Calculated properties

Compound  Symmetry  System  Theory  Remark  Energy relative to the P2 ordering [meV/atom]
GaSiGe2  P1  P1 order with 62% unlike pairs  PBE+D3(BJ)  doubtful: it includes the strain energy of another functional's geometry  -1.829